Simulation summary

r2SCAN+rVV10 run on free-standing ZrO2 slab (parent phase: tetragonal P42/nmc, orientation: (001), cation layers: 2), hkl in the 3.6 × 3.6 × 5.2 Å cell setting, 2 H2O/26 Å² adsorbed on each face (remark: not checked against measurements; the film left that phase as it relaxed, and what it became depends on the search) finished: excess energy per surface area (mean of both faces, relative to the crystal and free H2O at 0 K) = -0.190 J/m², energy relative to the bulk monoclinic (P21/c) phase and free H2O at 0 K = -92.0 meV per cation
r2SCAN+rVV10 run on bare Pt(111) surface, reaction Hf(NMe2)4 → Hf(NMe2)3* + NMe2* (Hf(NMe2)4 = tetrakis(dimethylamido)hafnium) at a full inhibitor layer of butanethiol (bound by BuSH → C4H9S* + ½ H2; 5.4 per nm²), less one molecule per cell,, in-plane cell area 1.67 nm² (remark: a surface atom is drawn up, over an unknown barrier; an unconfirmed saddle; the inhibitors move aside, over an unknown barrier) finished: Bader charge of the reacting Hf atom at the transition state = 2.34 e, Bader charge of the reacting N atom at the transition state = -1.05 e
optB88-vdW//rev-vdW-DF2 run on the reaction Al(CH3)3I* → Al(CH3)3* + I* on Mo(111) (remark: this method puts whole depositions too far uphill) finished: reaction energy (each species adsorbed separately) = -1.97 eV
rev-vdW-DF2 run on bond cleavage in HCOOH* yielding HCOO* and H* on the (0001) facet of Ru after preadsorption of 1.3 C5H4Et per nm², slab cell with a surface area of 1.59 nm² finished: O-H distance in the transition state (breaking bond) = 1.33 Å, magnitude of the transition state's imaginary frequency (rigid slab) = 1038 cm-1, net Bader charge on the adsorbate in the transition state = -0.41 e, zero-point correction to the forward barrier = -0.17 eV
r2SCAN with HSE06 band edges run on bixbyite In2O3, boron at the indium position, Wyckoff position 24d, coordinated by 6 O at an average distance of 2.19 Å (remark: a charge may not be stable; the carriers may be the host's own) finished: highest stable charge = 4 e
r2SCAN+rVV10 run on wz-Al0.75Sc0.25N with Hf and compensating vacancies on 6.25% and 2.08% of the cation lattice sites, respectively, zero stress, one Al32Sc12Hf3N48 special quasirandom structure (SQS) finished: longitudinal sound speed along c at open circuit = 8.34 km/s
r²SCAN run on low-density amorphous InGaZnO4 (5.24 g/cm³), O atom (neighbours Zn at 1.94 Å (which has 4 O), Zn at 2.05 Å (4 O), In at 2.11 Å (4 O), In at 2.41 Å (6 O)), pristine, quenched model 4 (remark: not checked against measurements; a learned potential made the glass) finished: initial-state O 1s binding-energy shift (relative to its element's mean in the defect-free film) = 0.37 eV
scalar-relativistic PBE0 run on isolated system of one neutral neon atom and one neutral bismuth atom, zero of energy at infinitely separated atoms, lowest electronic state obtained (remark: not checked against measurements; lacks spin-orbit coupling, which matters here) finished: interaction energy (2.6 Å apart) = 0.452 eV, interaction energy (2.8 Å apart) = 0.242 eV, interaction energy (3 Å apart) = 0.127 eV, interaction energy (3.25 Å apart) = 0.054 eV, interaction energy (3.5 Å apart) = 0.021 eV
r²SCAN run on amorphous In-Ga-Zn oxide (In:Ga:Zn = 2:1:1), In atom (bonded to 6 O; 3.75 Å from the defect) at an O vacancy (charge 0; the missing O was bonded to 2 In and 2 Zn; nearest metals In at 1.3 Å, In at 1.8 Å, Zn at 2.3 Å, Zn at 2.7 Å and Ga at 3.5 Å) (remark: such values missed their lab check, which had only other elements; a learned potential made the glass; includes a lasting rearrangement of the glass) finished: quadrupole coupling C_Q of ¹¹⁵In = -304 MHz, field-gradient asymmetry η = 0.71
HSE run on diamond-cubic Ge (Fd-3m), Ta on Ge's site, in its lowest form at each charge finished: relaxation volume (charge 0) = 9.4 Å³, slope of the formation energy with tensile biaxial strain in the (001) plane (charge 0, minimum over orientations) = -69 meV/%, slope of the formation energy with tensile biaxial strain in the (001) plane (charge 0, maximum over orientations) = -27 meV/%, slope of the formation energy with tensile strain under uniaxial stress along [110] (charge 0, minimum over orientations) = -34 meV/%, slope of the formation energy with tensile strain under uniaxial stress along [110] (charge 0, maximum over orientations) = -13 meV/%
optB88-vdW//r2SCAN+rVV10 run on amorphous WO3 with 4.1 OH per nm² (a model of tungsten's native oxide), carrying the product of O-H* + Ru(EtCp)2 → O-Ru(EtCp)* + EtCpH, reaction Ru(EtCp)* + H2 → RuH* + EtCpH, in-plane cell area 1.46 nm² (remark: not checked against measurements; one patch of a glass that a learned potential made; the reference surface relaxed to a lower form) finished: reaction energy (from the separated reactants to the separated products) = 2.77 eV
r2SCAN+rVV10 run on alpha-OSn (#129), boron interstitial finished: distance from the B atom to its nearest neighbour, O (charge +1) = 1.37 Å